Computed values

| crystal | space group | system | theory | remark | result |
|---|---|---|---|---|---|
| Au7Ag2In2 | No. 12 | - | MACE-MPA-0 (machine-learned potential) | - | G_Hill 11.17 GPa; isotropic Young's modulus in the Voigt–Reuss–Hill (VRH) scheme 32.15 GPa; Poisson's ratio (Hill) 0.439; vL (polycrystal) 2.735 km s⁻¹; polycrystalline transverse sound velocity 0.901 km s⁻¹; Debye temperature from elastic constants 112.4 K |
| Ag5Au3 | No. 38 | - | EAM (force field) | - | G_Hill 31.60 GPa; isotropic Young's modulus in the Voigt–Reuss–Hill (VRH) scheme 86.82 GPa; Poisson's ratio (Hill) 0.374; vL (polycrystal) 3.362 km s⁻¹; polycrystalline transverse sound velocity 1.510 km s⁻¹; Debye temperature from elastic constants 197.5 K |
| Zr3Ni | No. 223 | - | EAM (force field) | - | G_Hill 26.68 GPa; isotropic Young's modulus in the Voigt–Reuss–Hill (VRH) scheme 73.74 GPa; elastic tensor component C11 216.1 GPa; elastic tensor component C12 48.19 GPa; elastic tensor component C44 9.18 GPa; Poisson's ratio (Hill) 0.382 |
| Ti2Au2AlGa | No. 115 | - | PET-OMat-S (machine-learned potential) | - | G_Hill 53.38 GPa; isotropic Young's modulus in the Voigt–Reuss–Hill (VRH) scheme 138.6 GPa; elastic tensor component C11 193.7 GPa; elastic tensor component C12 60.07 GPa; elastic tensor component C13 88.93 GPa; elastic tensor component C33 164.7 GPa |
| IrB2 | Pmmn | - | PET-OMat-S (machine-learned potential) | - | G_Hill 66.50 GPa; isotropic Young's modulus in the Voigt–Reuss–Hill (VRH) scheme 184.1 GPa; Poisson's ratio (Hill) 0.384; vL (polycrystal) 5.339 km s⁻¹; polycrystalline transverse sound velocity 2.316 km s⁻¹; Debye temperature from elastic constants 367.1 K |
| Fe3Co4Si | No. 141 | - | MACE-MPA-0 (machine-learned potential) | - | G_Hill 101.1 GPa; isotropic Young's modulus in the Voigt–Reuss–Hill (VRH) scheme 261.8 GPa; largest normal-mode wavenumber at the simulation cell's Brillouin-zone center 311.5 cm-1; energy relative to the P4/mmm ordering -1.618 meV atom⁻¹; Poisson's ratio (Hill) 0.295; vL (polycrystal) 6.632 km s⁻¹ |
| magnesium hexafluorostannate | No. 148 | - | SevenNet-0 (machine-learned potential) | - | G_Hill 25.32 GPa; isotropic Young's modulus in the Voigt–Reuss–Hill (VRH) scheme 51.80 GPa; elastic tensor component C11 45.86 GPa; elastic tensor component C12 -15.90 GPa; elastic tensor component C13 15.73 GPa; elastic tensor component C33 68.07 GPa |
| LiMgPdSn-type CrFeCoGe | - | - | MACE-MPA-0 (machine-learned potential) | - | G_Hill 49.38 GPa; isotropic Young's modulus in the Voigt–Reuss–Hill (VRH) scheme 135.8 GPa; elastic tensor component C11 203.4 GPa; elastic tensor component C12 171.0 GPa; elastic tensor component C44 99.50 GPa; Poisson's ratio (Hill) 0.376 |
| Ca2CdO3 | No. 71 | - | LDA | - | G_Hill 71.71 GPa; isotropic Young's modulus in the Voigt–Reuss–Hill (VRH) scheme 182.3 GPa; Poisson's ratio (Hill) 0.271; vL (polycrystal) 6.673 km s⁻¹; polycrystalline transverse sound velocity 3.740 km s⁻¹ |
| K2SrZn2S4 | No. 12 | - | PET-MAD-S 1.6 (machine-learned potential) | - | G_Hill 14.36 GPa; isotropic Young's modulus in the Voigt–Reuss–Hill (VRH) scheme 35.83 GPa; Poisson's ratio (Hill) 0.247; vL (polycrystal) 3.755 km s⁻¹; polycrystalline transverse sound velocity 2.176 km s⁻¹; Debye temperature from elastic constants 243.2 K |
| ZrFe2Sn | No. 225 | - | PET-OMat-S (machine-learned potential) | - | G_Hill 96.80 GPa; isotropic Young's modulus in the Voigt–Reuss–Hill (VRH) scheme 238.8 GPa; elastic tensor component C11 283.4 GPa; elastic tensor component C12 82.53 GPa; elastic tensor component C44 94.43 GPa; Poisson's ratio (Hill) 0.234 |
| TaTi2 | Cmmm | - | SevenNet-l3i5 (machine-learned potential) | doubtful: it relaxed to a cell whose proportions differ from the given one's by over 8% | G_Hill 6.00 GPa; isotropic Young's modulus in the Voigt–Reuss–Hill (VRH) scheme 17.71 GPa; Poisson's ratio (Hill) 0.477; vL (polycrystal) 3.953 km s⁻¹; polycrystalline transverse sound velocity 0.829 km s⁻¹; Debye temperature from elastic constants 108.5 K |
| Bi2Sb2STe5 | P2/m | - | PET-MAD-S 1.6+D3(BJ) (machine-learned potential) | - | G_Hill 17.42 GPa; isotropic Young's modulus in the Voigt–Reuss–Hill (VRH) scheme 43.80 GPa; Poisson's ratio (Hill) 0.257 |
| Ge5Si7C4 | No. 6 | - | MACE-MPA-0 (machine-learned potential) | - | G_Hill 49.27 GPa; isotropic Young's modulus in the Voigt–Reuss–Hill (VRH) scheme 130.0 GPa; Poisson's ratio (Hill) 0.319; Vickers hardness (empirical model) 7.440 GPa; vL (polycrystal) 6.779 km s⁻¹; polycrystalline transverse sound velocity 3.496 km s⁻¹ |
| Ga3Al5As3Sb5 | No. 160 | - | r²SCAN | - | G_Hill 35.90 GPa; isotropic Young's modulus in the Voigt–Reuss–Hill (VRH) scheme 89.83 GPa; elastic tensor component C11 112.4 GPa; elastic tensor component C12 36.65 GPa; elastic tensor component C13 29.70 GPa; elastic tensor component C33 124.5 GPa |
| Lu2Sc3GaN6 | No. 6 | - | PET-OMAD-S (machine-learned potential) | - | G_Hill 138.2 GPa; isotropic Young's modulus in the Voigt–Reuss–Hill (VRH) scheme 335.0 GPa; Poisson's ratio (Hill) 0.212; vL (polycrystal) 6.991 km s⁻¹; polycrystalline transverse sound velocity 4.224 km s⁻¹; Debye temperature from elastic constants 617.5 K |
| ScIr2Ga | No. 225 | - | PET-MAD-S 1.6 (machine-learned potential) | - | G_Hill 95.86 GPa; isotropic Young's modulus in the Voigt–Reuss–Hill (VRH) scheme 248.0 GPa; elastic tensor component C11 303.8 GPa; elastic tensor component C12 148.2 GPa; elastic tensor component C44 110.2 GPa; Poisson's ratio (Hill) 0.293 |
| Co5Cu | P-6m2 | - | EAM (force field) | - | G_Hill 64.89 GPa; isotropic Young's modulus in the Voigt–Reuss–Hill (VRH) scheme 172.9 GPa; elastic tensor component C11 255.6 GPa; elastic tensor component C12 145.8 GPa; elastic tensor component C13 104.8 GPa; elastic tensor component C33 324.7 GPa |
| Ag12In3Bi | No. 229 | - | PET-OMAD-S (machine-learned potential) | - | G_Hill 20.26 GPa; isotropic Young's modulus in the Voigt–Reuss–Hill (VRH) scheme 56.61 GPa; elastic tensor component C11 106.3 GPa; elastic tensor component C12 84.31 GPa; elastic tensor component C44 30.45 GPa; Poisson's ratio (Hill) 0.397 |
| Sr2CaBN3 | P4/mmm | - | MACE-MPA-0 (machine-learned potential) | - | G_Hill 28.56 GPa; isotropic Young's modulus in the Voigt–Reuss–Hill (VRH) scheme 76.03 GPa; elastic tensor component C11 138.9 GPa; elastic tensor component C12 38.52 GPa; elastic tensor component C13 53.36 GPa; elastic tensor component C33 107.9 GPa |
| Nb2TaSiGe5 | No. 5 | - | PET-MAD-S 1.6 (machine-learned potential) | - | G_Hill 121.8 GPa; isotropic Young's modulus in the Voigt–Reuss–Hill (VRH) scheme 285.4 GPa; Poisson's ratio (Hill) 0.172; vL (polycrystal) 5.892 km s⁻¹; polycrystalline transverse sound velocity 3.709 km s⁻¹; Debye temperature from elastic constants 484.4 K |
| RbGdSeS | P2/m | on the lattice of CsGdSeS | r²SCAN | - | G_Hill 20.67 GPa; isotropic Young's modulus in the Voigt–Reuss–Hill (VRH) scheme 50.33 GPa; largest atomic spin magnetic moment 7.013 μ_B; Poisson's ratio (Hill) 0.217; vL (polycrystal) 3.513 km s⁻¹; polycrystalline transverse sound velocity 2.111 km s⁻¹ |
| MnFeCo3Ni3 | Cccm | - | MEAM (force field) | - | G_Hill 81.51 GPa; isotropic Young's modulus in the Voigt–Reuss–Hill (VRH) scheme 215.1 GPa; largest normal-mode wavenumber at the simulation cell's Brillouin-zone center 301.9 cm-1; energy relative to the C2/m ordering -3.711 meV atom⁻¹; Poisson's ratio (Hill) 0.320; vL (polycrystal) 5.996 km s⁻¹ |
| Zr2Rh4NiIr | No. 65 | - | MACE-MPA-0 (machine-learned potential) | - | G_Hill 105.8 GPa; isotropic Young's modulus in the Voigt–Reuss–Hill (VRH) scheme 271.4 GPa; Poisson's ratio (Hill) 0.283; vL (polycrystal) 5.535 km s⁻¹; polycrystalline transverse sound velocity 3.046 km s⁻¹; Debye temperature from elastic constants 406.4 K |